According to r²SCAN, Sr6PdAu2N in P21/c, no. 14 has a V/N of 30.7 A^3/atom.
According to r²SCAN, Cu3Zn5 in P4/mmm, no. 123 has a V/N of 12.8 A^3/atom.